DFT results

Within HSE06 hybrid DFT, Cd2Mg2S3Se2Zn [Cm] is found to have an energy of mixing from Cd4ZnS3Se2 and Mg4ZnS3Se2 in the Cm structure of 2.495 meV/atom.